At the HSE level, a (010) slab of MgZnSe₂ (Pmn2₁) (MgSe-terminated, with MgSe beneath, from the bulk band edges) shows an ionization potential of 6.5 eV. At the r²SCAN level, a (0001) slab of K₂SrCr₂O₈ (R3̄m) (K-terminated, with 3 O beneath, from the bulk band edges) shows an ionization potential of 5.3 eV. At the HSE level, the (01-15) surface of C18H6Ca3O12 (R-3) (ending in O (out of CO3) over CO2 (out of CO3), H and HC3O, from the bulk band edges) shows an electron affinity χ of 3.3 eV. At the r²SCAN level, a neutral v_{Mn} center in YMn₂SiN (Cmcm) (Mn-rich) shows a defect formation enthalpy ΔHf of 2.0 eV. At the PBE0 level, the Nᵢ–Y_{Al} pair in wurtzite AlN shows a trap level Et − Ev (2+/3+) of 0.59 eV, a trap level Et − Ev (+/2+) of 1.02 eV, a trap level Et − Ev (0/+) of 2.21 eV, a trap level Et − Ev (-/0) of 2.99 eV and a trap level Et − Ev (3-/-) of 5.21 eV. At the r²SCAN with HSE06 band edges level, a Hᵢ center in CuPN₂ (I4̄2d) (in equilibrium with the phases into which the crystal would decompose) (remark: further charges may be stable) shows an energy of formation for net charge +1 with the electron chemical potential at the VBM of 0.73 eV, an energy of formation for net charge 0 with the electron chemical potential at the VBM of 2.94 eV and an energy of formation for net charge -1 with the electron chemical potential at the VBM of 5.10 eV. According to r²SCAN, a random alloy of ScₓMo₁₋ₓN (x = 0.938) (Fm3̄m) has a mean atomic volume of 11 A^3/atom. According to r²SCAN, a random alloy of YₓSr₁₋ₓB₆ (x = 0.25) (Pm3̄m) has a mean nearest-neighbour Y–B distance of 3.05 Å and a mean nearest-neighbour Sr–B distance of 3.06 Å. According to r²SCAN with HSE06 band edges, F on O's site in HfZrO4 (Cmmm) (site 4g at 0.3 0 0, in the growth that favours it most) (remark: further charges may be stable) has an energy of defect formation with the Fermi level at the gap centre of -1.48 eV. According to r²SCAN with HSE06 band edges, S on Zn's site in CdZn3S4 (P-43m) has a ZPL (h⁺ capture at q = -1) of 2.07 eV, a lattice reorganization energy λ (h⁺ capture, initial q = -1) of 1.17 eV, an average phonon energy ⟨ħω⟩ for hole trapping at a defect of charge -1 of 13 meV, a lower bound on the Huang–Rhys factor S for hole capture in charge state -1 of 92.0, a classical hole capture barrier from the configuration coordinate diagram (initial charge -1) of 0.17 eV and a luminescence band maximum for radiative capture of a hole by the defect with charge -1 of 0.89 eV. According to HSE, a Hᵢ center in cubic ScN has a trap level Et − Ev (0/+) of 0.92 eV and a trap depth Ec − Et (0/+) of 0.00 eV. According to r²SCAN, a (001) slab of YP₃O₉ (P2₁/m) (YO-terminated, with O and 2 O beneath) has a change in distance of the outermost O atoms from the slab midplane on relaxation of -0.08 Å and a change in distance of the outermost Y atoms from the slab midplane on relaxation of -0.32 Å. According to r²SCAN, a (111) slab of Ca₆In₂O (Fm3̄m) (Ca₃In-terminated, with O beneath) has an E_surf of 0.7 J m-2. According to r²SCAN, a (105) slab of SmCuP₂ (I4/mmm) (P-terminated, with Cu beneath) has a work function φ of 4.4 eV. At the r²SCAN level, a (010) slab of ScTi₂N₃ (Immm) (ScTi₂N₃-terminated, with ScTi₂N₃ beneath) shows an E_surf of 1.4 J m-2. According to r²SCAN, the Hᵢ–Hᵢ pair in rutile SnO₂ has an Eb (Hᵢ⁺ + Hᵢ⁺ ⇌ (Hᵢ-Hᵢ)²⁺, positive means attraction) of -0.30 eV. At the r²SCAN level, a (111) slab of diamond cubic Si (Fd3̄m) (Si-terminated, with Si beneath, from the bulk band edges) shows an electron affinity χ of 4.3 eV. Experiment gives the (111) surface of Si (Fd-3m) an electron affinity of 4.05 eV ((111) face). At the r²SCAN+rVV10 level, Ti2PoSe6 (C2/m) shows a calculated Eg^dir of 0.48 eV and a calculated Eg (with SOC) of 0.25 eV. At the r²SCAN level, a (001) slab of Ag₂Te₄O₁₁ (P1̄) (terminated by a half layer of Te, with Ag beneath) shows a directionally averaged tensile surface stress of 1.5 N/m. At the r²SCAN level, the (001) surface of AgInP2O7 (P21/c) (ending in half a plane of O over half a plane of O, P, P, O, O, half a plane of O, half a plane of O, O, Ag, 2 In, Ag, O, 2 O, 2 O, O, O, P, P, P, P, O, O, 2 O, 2 O and O, from the bulk band edges) shows an electron affinity χ of 6.9 eV. At the r²SCAN with HSE06 band edges level, Cr on Mg's site in Bi2MgO6 (P42/mnm) (remark: further charges may be stable) shows a number of singly occupied orbitals in the +3 charge state of 1 and a number of singly occupied orbitals in the +2 charge state of 2. According to r²SCAN+U, a (001) slab of SrMo₃O₆(PO₄)₂ (P2₁/m) (O-terminated, with O and O beneath, from the bulk band edges) has an ionization potential of 6.9 eV. At the r²SCAN+rVV10 with HSE06 band edges level, N on S's site in SrY2S4 (Cmcm) (site 8f at 0 0.27 0.61) (remark: further charges may be stable) shows an emission bandwidth at room temperature for electron capture by a center of charge 0 of 0.44 eV. At the r²SCAN with HSE06 band edges level, a N_{Se} center in CuAl₃As₂Se₂ (P4̄m2) (in the growth that favours it most) (remark: further charges may be stable) shows an energy of formation for net charge 0 with the electron chemical potential at the VBM of 2.79 eV and an energy of formation for net charge -1 with the electron chemical potential at the VBM of 3.38 eV.